Simulation summary

With ωB97X-V, we obtain for the transition state of the gas-phase reaction MoOCl4 + Si(OCH3)(OSiH3)3 → Mo(OSi(OSiH3)3)(CH3O)Cl4 (singlet path; second reactant: a molecular model of a methoxy group; surface modeled: silica) an imag. freq. (abs. value) of 75 cm⁻¹ and a Hirshfeld partial charge summed over the first reactant's atoms of 0.02 e.